{"compound": "dimer-reconstructed Si(100)-(2×1) surface with each dimer atom capped by one H", "system": "etch step (*Si)2(*SiH)SiCl + HCl(g) → (*Si)(*SiH)SiCl2 + *SiH (HCl breaking the Si-Si back bond), 1.18 nm² cell", "method": "rev-vdW-DF2//r2SCAN+rVV10", "remark": "r2SCAN+rVV10 missed its lab check on barriers; other bonds change too", "energy barrier from the adsorbed state [eV]": 1.41, "ETS relative to the separated reactants [eV]": 1.22, "Ea,rev [eV]": 1.33, "maximum energy climb along the reaction path, from any state to a later one [eV]": 1.41}
{"compound": "clean (111) surface of copper", "system": "reaction Si(nPr)Cl3 → SiC3H7Cl2* + Cl* (Si(nPr)Cl3 = trichloro(propyl)silane), 0.88 nm² cell", "method": "rev-vdW-DF2//r2SCAN+rVV10", "remark": "r2SCAN+rVV10 missed its lab check on barriers", "reaction barrier from the adsorbed state [eV]": 1.00, "apparent activation energy relative to the separated reactants [eV]": 0.44}
{"compound": "dimer-reconstructed Ge(100)-(2×1) surface with each dimer atom capped by one Cl", "system": "etch step (*Ge)2(*GeCl)GeCl + HCl(g) → (*Ge)2GeCl2 + *GeHCl (HCl breaking the Ge-Ge dimer bond), 1.28 nm² cell", "method": "r2SCAN+rVV10", "remark": "this method missed its lab check on barriers", "energy barrier from the adsorbed state [eV]": 1.50, "ETS relative to the separated reactants [eV]": 1.35, "Ea,rev [eV]": 1.25, "maximum energy climb along the reaction path, from any state to a later one [eV]": 1.50}
{"compound": "amorphous MoO3 with 4.1 OH per nm² (a model of molybdenum's native oxide)", "system": "reaction Ru(tmm)(CO)3 → Ru(tmm)(CO)2* + CO (Ru(tmm)(CO)3 = tricarbonyl(trimethylenemethane)ruthenium) at a full inhibitor layer of (dimethylamino)trimethylsilane (bound by SiMe3(NMe2) + H* → SiC3H9* + C2H7N; 2.7 per nm²), less one molecule per cell,, 1.46 nm² cell", "method": "rev-vdW-DF2//r2SCAN+rVV10", "remark": "not checked against measurements; a structure isn't fully relaxed; from a constrained structure, not a true saddle; one patch of a glass that a learned potential made", "reaction barrier from the adsorbed state [eV]": 1.90}
{"compound": "clean SrO-terminated (001) surface of tetragonal SrTiO3", "system": "etch step SF4(g) → F (on 2 Sr) + F (on 3 Sr and 1 Ti) + SF2 (on 2 O and 2 Sr) (SF4 breaking its S-F bond), 1.21 nm² cell", "method": "RPBE//r2SCAN+rVV10", "remark": "not checked against measurements; the path starts from an adduct; the saddle covers only a later part of the step", "activation energy referenced to the starting configuration of the path [eV]": 0.00, "ETS relative to the separated reactants [eV]": -2.05}
{"compound": "amorphous TiO2 with 4.1 OH per nm²", "system": "reaction Ru(C6H6)(chd) → Ru(C6H6)* + chd (Ru(C6H6)(chd) = (benzene)(1,3-cyclohexadiene)ruthenium), 1.46 nm² cell", "method": "optB88-vdW//r2SCAN+rVV10", "remark": "r2SCAN+rVV10 missed its lab check on barriers; a higher saddle may lie on the way; a lower path may exist; its electronic state is in doubt; one patch of a glass that a learned potential made", "reaction barrier from the adsorbed state [eV]": 1.04, "apparent activation energy relative to the separated reactants [eV]": -0.24}
{"compound": "clean Ge(001)-(2×1)", "system": "reaction PH3(g) → PH2* + H* (dissociative adsorption; PH2 goes to the Si atom and H to the Ge atom) at the two atoms of one dimer (bare Ge and bare Si), 2.56 nm² cell", "method": "r2SCAN+rVV10", "remark": "this method missed its lab check on barriers", "energy barrier measured from the adsorbed state [eV]": 0.80, "TS energy vs. separated reactants [eV]": -0.44, "reverse reaction barrier [eV]": 1.43}
{"compound": "chlorine-covered α-cristobalite SiO2(101) at 4.9 Cl atoms/nm²", "system": "etch step (*O)3SiCl + HF(g) + H2O(g) → (*O)3SiF + HCl(g) + H2O(g) (HF replacing Cl, with H2O as the proton's relay), 1.63 nm² cell", "method": "RPBE//r2SCAN+rVV10", "remark": "r2SCAN+rVV10 missed its lab check on barriers; a higher saddle may lie on the way", "activation energy Ea with respect to the adsorbed reactant state [eV]": 1.00, "ETS (relative to separated reactants) [eV]": 0.90, "reverse activation barrier with respect to the adsorbed final state [eV]": 1.41}
{"compound": "amorphous-phase HfO2, θ(F) = 6.7 nm⁻²", "system": "ligand transfer F* + Zn(C2H5)2 → C2H5* + ZnF(C2H5), which hands C2H5 to a top Hf atom (originally bonded to 5 F and 1 O), 1.19 nm² cell", "method": "rev-vdW-DF2//r2SCAN+rVV10", "remark": "r2SCAN+rVV10 missed its lab check on barriers; a higher saddle may lie on the way; one patch of a glass that a learned potential made; the barrier may be largely the molecule's release from another site; the surface is metastable, as it has a lower form", "energy barrier from the adsorbed state [eV]": 1.18, "ETS relative to the separated reactants [eV]": 0.38, "reverse barrier height referenced to the adsorbed products [eV]": 0.27, "highest overall barrier between any state and a later state, with the desorption step counted [eV]": 1.81}
{"compound": "unpassivated TiN(100) surface", "system": "etch step *NH + HBr(g) → Br (on 1 Ti) + *NH-H (HBr splitting its H-Br bond; once the site has reacted with 1 HBr), 1.16 nm² cell", "method": "rev-vdW-DF2//r2SCAN+rVV10", "remark": "not checked against measurements", "energy barrier from the adsorbed state [eV]": 0.56, "ETS relative to the separated reactants [eV]": -0.09, "Ea,rev [eV]": 0.46}
{"compound": "hydroxylated monoclinic ZrO2(-111), with 2.3 terminal OH, 2.3 bridging OH and 2.3 H2O per nm²", "system": "reaction O-H* + Hf(NEtMe)4 → O-Hf(NEtMe)3* + HNEtMe (first ligand exchange), 1.33 nm² cell", "method": "r2SCAN+rVV10", "remark": "this method missed its lab check on barriers; a higher saddle may lie on the way; the saddle covers only a later part of the step", "reaction barrier referenced to the starting point of the path [eV]": 0.18, "TS energy vs. separated reactants [eV]": -1.59, "Eb,rev referenced to the adsorbed products [eV]": 0.74, "energetic span δE, max(Ej − Ei) with state j after state i, desorption included [eV]": 0.57}
{"compound": "(0001) face of beta-Si3N4 carrying 6.0 OH and 6.0 NH groups per square nanometer", "system": "etch step (*N)2(*NH)SiF + HF(g) + HF(g) → (*N)(*NH)SiF2 + *NH + HF(g) (HF breaking the Si-N back bond (to *N), with a second HF as the proton's relay), 1.50 nm² cell", "method": "HSE06-D3(BJ)//r2SCAN+rVV10 with a CCSD(T) cluster correction", "remark": "r2SCAN+rVV10 missed its lab check on barriers; the surface is metastable, as it has a lower form", "activation energy Ea with respect to the adsorbed reactant state [eV]": 1.29, "ETS (relative to separated reactants) [eV]": 0.49, "reverse activation barrier with respect to the adsorbed final state [eV]": 0.65}
{"compound": "Pt(111), with a quarter layer of O in fcc hollows (2×2)", "system": "reaction Ru(dmbd)(CO)3 → C9H9O3Ru* + H* (dissociative adsorption; dmbd = 2,3-dimethylbutadiene), 1.07 nm² cell", "method": "rev-vdW-DF2//r2SCAN+rVV10", "remark": "r2SCAN+rVV10 missed its lab check on barriers; a higher saddle may lie on the way; its electronic state is in doubt", "energy barrier measured from the adsorbed state [eV]": 1.33, "TS energy vs. separated reactants [eV]": 0.11, "reverse reaction barrier [eV]": 0.26, "overall barrier height, largest energy difference between any state and a later, higher one [eV]": 1.33}
{"compound": "clean (0001) surface of ruthenium", "system": "reaction C4H9S* → C4H8 + SH* at a full inhibitor layer of butanethiol (bound by BuSH → C4H9S* + ½ H2; 5.7 per nm²), 1.57 nm² cell", "method": "optB88-vdW//r2SCAN+rVV10", "remark": "r2SCAN+rVV10 missed its lab check on layers' densities and losses; a lower path may exist", "activation energy (E_act) [eV]": 1.60}
{"compound": "a-Al2O3 with a surface OH coverage of 7.2 per nm²", "system": "reaction [C4H12NSi]* + Mo(PhEt)2 → [C4H12NSi]Mo(PhEt)* + PhEt (Mo(PhEt)2 = bis(ethylbenzene)molybdenum) at a full inhibitor layer of bis(dimethylamino)dimethylsilane (bound by SiMe2(NMe2)2 + H* → SiC4H12N* + C2H7N; 1.8 per nm²), 1.11 nm² cell", "method": "HSE06-D3(BJ)//r2SCAN+rVV10", "remark": "not checked against measurements; crowded by its periodic images; from a constrained structure, not a true saddle; one patch of a glass that a learned potential made; the slab has a lower form", "reaction barrier from the adsorbed state [eV]": 2.31}
{"compound": "bare a-InGaZnO4", "system": "etch step CF3I(g) → CF3 (on 1 O) + I (on 2 Zn) (CF3I breaking its C-I bond), 1.16 nm² cell", "method": "HSE06-D3(BJ)//r2SCAN+rVV10", "remark": "not checked against measurements; one patch of a glass that a learned potential made", "activation energy Ea with respect to the adsorbed reactant state [eV]": 1.79, "ETS (relative to separated reactants) [eV]": 0.77, "activation energy of the reverse reaction [eV]": 3.93}